The (110) surface of MgAgSn (space group No. 216) (film thickness 9.1 Å) was studied in LDA, where its density of electronic states g(E) within roughly 0.2 eV on either side of the Fermi level equals 0.581 states/eV per atom.
Within SevenNet-0 (machine-learned potential), a v_{Ca}^× center in ordered Sr0.5Ca0.5Ga2 (space group No. 216) (48-atom simulation cell, with respect to the elemental phases) is found to have a formation energy E_f of 1.11 eV.
The (100) surface of Ta2Ni3 (space group P4/nmm) (9.4 Å film) was studied in PET-OMat-S (machine-learned potential), where its surface energy per unit area equals 2.81 J m-2.
Within SG4, SnP2 (space group No. 205) is found to have a density of electronic states g(E) within roughly 0.4 eV on either side of the Fermi level of 0.243 states/eV per atom.
Within r2SCAN+rVV10, a two-dimensional (2D) nanosheet of HfZrSnSe6 (space group No. 146) (2-layer) is found to have a computed energy band gap of 0.44 eV.
Within SCAN+rVV10, fergusonite LuNbO4 is found to have a computed lowest direct bandgap of 4.221 eV.
Within HSE06, the (110) surface of ordered Ba0.5Sr1.5Zn (space group No. 12) (film thickness 12.8 Å) (remark: doubtful: it includes the strain energy of another functional's geometry) is found to have a surface energy per unit area of 0.48 J m-2.
Y2ZnSiN4 (space group No. 6) was studied in PBEsol, where its average volume per atom equals 14.9 A^3/atom.
Within r²SCAN, a Cd_{Al} center (next to 1 As and 3 P) in Al6P5As (space group No. 21) (sublattice concentration 1/24) is found to have an energy of substitution of 2.22 eV.
A (0001) film of MnPt2Ni9 (about 12 Å thick ({111} on the underlying cubic axes), with Fe for the outermost Ni) was studied in HISS, where its magnetization M equals 1.70 Bohr magnetons per atom.
Within MS-PBEl, La3YO6 (space group No. 8) (remark: doubtful: it includes the strain energy of another functional's geometry) is found to have a formation energy referenced to the P-3m1 phases of La2O3 and Y2O3 of 16.70 meV per atom.
Within r2SCAN+D3(BJ), As substituting for P (site 1 of 2) in In2Al2NP3 (space group Pmm2) (1 in 12) is found to have an energy of substitution of 0.27 eV.